Calculated properties

At the PBEsol on HSE06 geometries level, Te(O) in zinc oxide (ZnO) (charge +1, spin 1/2, about C1 symmetry, nucleus: Zn with 3 O at 1.93 to 1.94 Å and 1 Te at 2.53 Å, 2.53 Å from the atom with the most spin) (remark: the isotropic part lacks core polarization) shows an isotropic ⁶⁷Zn hyperfine coupling a of -5.70 MHz and an axial ⁶⁷Zn hyperfine coupling b (A∥ = a + 2b) of 3.31 MHz. At the HSE06 hybrid DFT level, Ga on In's site next to Zn on In's site in bixbyite In2O3 [Ia-3] (charge 0, spin 1/2, on the In site with 6 O at a mean 2.18 Å and the In site with 6 O at a mean 2.19 Å, about C1 symmetry, nucleus: Zn with 5 O at 2.00 to 2.30 Å, part of the defect, 2.66 Å from the atom with the most spin) (remark: a lower, rearranged state exists; the isotropic part lacks core polarization) shows an isotropic ⁶⁷Zn hyperfine coupling a of -16.7 MHz and an axial ⁶⁷Zn hyperfine coupling b (A∥ = a + 2b) of 1.14 MHz. At the PBEsol on HSE06 geometries level, the (Mg(Ga) + Zn(Ga)) complex in gallium nitride (GaN) (charge -1, spin 1/2, about C1 symmetry, nucleus: Zn with 4 N at 1.99 to 2.06 Å, part of the defect, 2.06 Å from the atom with the most spin) (remark: the isotropic part lacks core polarization) shows an isotropic ⁶⁷Zn hyperfine coupling a of -19.3 MHz and an axial ⁶⁷Zn hyperfine coupling b (A∥ = a + 2b) of 5.24 MHz. According to PBEsol on HSE06 geometries, Rh(Ga) in indium gallium zinc oxide (InGaZnO4) [P2/m] (Ga and Zn ordered in rows, charge -1, spin 1/2, about Cs symmetry, nucleus: Zn with 4 O at 1.95 to 1.99 Å, 3.14 Å from the atom with the most spin, mean of 2 alike) (remark: the isotropic part lacks core polarization) has an isotropic ⁶⁷Zn hyperfine coupling a of -3.30 MHz and an axial ⁶⁷Zn hyperfine coupling b (A∥ = a + 2b) of -1.04 MHz.